First-principles data

| formula | space group | case | functional | remark | ionization potential (IP) [eV] |
|---|---|---|---|---|---|
| MgAg2TiSe4 (100) | No. 82 | 8.9 Å thick film | HISS | - | 6.8 |
| Pb3S2Se | P21/m | (010) surface, 12.0 Å film | HSE06 | - | 4.7 |
| In2Ga2Se3Te | No. 6 | two-dimensional crystal, N = 3 layers | vdW-DF | doubtful | 5.7 |
| GaAl2P2Sb (010) | No. 8 | 6.0 Å thick film | optB86b-vdW | - | 5.5 |
| ScAgSe2 (001) | No. 19 | 13.1 Å thick film | vdW-DF-cx | - | 5.8 |
| KCuCl2 | - | (11-20) thin film, around 10 Å in thickness, indices relative to the ordered structure's axes, outermost K exchanged for Cs | r2SCAN | - | 5.0 |
| WSSe | No. 6 | two-dimensional crystal, N = 2 layers | rev-vdW-DF2 | doubtful | 5.3 |
| GaAlSb2 (110) | No. 122 | 8.7 Å thick film | HISS+SOC | - | 5.2 |